When a rhodium-for-tungsten substitution (RhW) in WC-type tungsten mononitride (1 out of 18) is calculated with r2SCAN, the a-axis length is 2.857 Å, the c is 2.897 Å, the average of the 6 shortest interatomic distances from the doping site is 2.357 Å and the ΔV/V (per-atom volumes) is 0.527 %.
When Al$_{4}$Mo [Cm, monoclinic] is calculated with r2SCAN, the a-axis length is 5.239 Å, the b lattice parameter is 17.70 Å and the c is 5.194 Å.
We ran PBEsol on a cerium-for-vanadium substitution ($\mathrm{Ce_{V}}$) in lanthanum vanadite (LaVO$_{3}$) [Pnma, orthorhombic] (1 out of 8) (remark: not the ground state) and found that its a-axis length is 5.616 Å, its b lattice parameter is 7.879 Å, its c is 5.551 Å, its average of the 6 shortest interatomic distances from the doping site is 2.191 Å and its ΔV/V (per-atom volumes) is 4.779 %.
When pyrite-type PbO2 [Pa-3] is calculated with r2SCAN, the a-axis length is 5.367 Å, the ρ$_{calc}$ is 10.28 g/cm³, the mean nearest-neighbour (NN) spacing is 2.191 Å and the minimum atomic pair distance r$_{min}$ is 2.191 Å. In the lab, PbO2 (β, P42/mnm) shows a density of 9.375 g/cm³ (single crystal).